BN (F-43m), Si on B's site next to a vacancy of N, charge +1, spin 1/2, about Cs symmetry, nucleus: B with 3 N at 1.52 to 1.55 Å, with the most spin, mean of 2 alike / DFT-HSE06 (remark: in a test radical the isotropic part was over 25% off the all-electron value) / boron-11 hyperfine tensor eigenvalue closest to zero: 97.6 MHz / boron-11 HFC principal value (second largest in magnitude): 99.7 MHz / ¹¹B principal hyperfine component Azz (largest in magnitude): 161 MHz / core polarisation term of the ¹¹B isotropic HFCC: -25.5 MHz